Simulation summary

compound & space group & method & result \\
\hline
BaPt$_2$Ga$_4$ & Immm, No. 71 & r2SCAN & plasma energy (a) 6.5 eV; plasma energy (b) 4.6 eV; plasma energy (c) 4.0 eV \\
C15 ZrFe$_2$ & - & PBEsol & plasma energy (carriers by spin, majority) 2.7 eV; states at Fermi level (carriers by spin, majority) 0.29 per eV per atom; electron phonon coupling lambda (carriers by spin, majority) 0.24; transport electron phonon coupling (carriers by spin, majority) 0.25; plasma energy (carriers by spin, minority) 2.6 eV; states at Fermi level (carriers by spin, minority) 0.46 per eV per atom \\
W3Mo & Fm-3m & PBEsol+SOC & plasma energy 6.8 eV; root mean square Fermi speed 0.82 ×10⁶ m/s; coupling weighted logarithmic mean phonon energy 20 meV; coupling weighted root mean square phonon energy 22 meV; lambda times mean square phonon energy 130 meV²; phonon energy below which half of lambda lies 21 meV \\
BaAuGa & P213 & PBEsol+SOC & plasma energy 1.7 eV; root mean square Fermi speed 0.35 ×10⁶ m/s; states of both spins at Fermi level 0.24 per eV per atom; electron phonon coupling lambda 0.20; transport electron phonon coupling 0.20; phonon energy below which half of the transport coupling lies 8.5 meV \\
LaPt2Zn2 & I4/mmm & r2SCAN & plasma energy (a) 5.3 eV; plasma energy (c) 5.0 eV \\
FeB-type ThSi & - & r2SCAN & plasma energy 2.8 eV; root mean square Fermi speed 0.38 ×10⁶ m/s; coupling weighted logarithmic mean phonon energy 14 meV; coupling weighted root mean square phonon energy 20 meV; lambda times mean square phonon energy 190 meV²; phonon energy below which half of lambda lies 12 meV \\
SrCuSn2 & Cmcm & r2SCAN & plasma energy (a) 5.6 eV; plasma energy (b) 2.4 eV; plasma energy (c) 5.5 eV \\
TiTe$_2$ & R$\bar{3}$m, No. 166 & r2SCAN & plasma energy (a) 3.0 eV; plasma energy (c) 0.60 eV \\